Simulation summary

(OH)_Se in free-standing monolayer 2H-WSe2 was studied in HSE (remark: a charge is only barely stable), where its lowest-energy charge state for a mid-gap Fermi level equals 1 e, its highest accessible stable charge state q equals 1 e and its most negative stable charge state equals -1 e. Pd adatom on free-standing monolayer 2H-MoS2 was studied in HSE, where its lowest-energy charge state for a mid-gap Fermi level equals 0.00 e and its unique stable charge state equals 0.00 e.